Within r2SCAN meta-GGA, O-site C with added F close to the a-HfO2/a-InGaZnO4 interface (at a depth of 0.9 Å in amorphous InGaZnO4 from interface 1) (remark: one site in one model; shallow levels aren't counted; includes a wider rearrangement of the stack) is found to have a stable charge state q for any EF in the a-InGaZnO4 gap of 5 e.
extra Li atom at an interstitial site near the amorphous SiO2/amorphous InGaZnO4 interface (0.7 Å into the amorphous SiO2 from interface 2, bonded to 3 O at charge +1) was studied in TASK (remark: one site in one model; shallow levels aren't counted), where its stable charge state q for any EF in the a-InGaZnO4 gap equals 1 e.
Within r2SCAN meta-GGA, Ga on Al's site near the interface of amorphous Al2O3 on amorphous InGaZnO4 (4.9 Å into the amorphous Al2O3 from interface 2, at a site bonded to 5 O) (remark: one site in one model; shallow levels aren't counted) is found to have a stable charge state q for any EF in the a-InGaZnO4 gap of 0.00 e.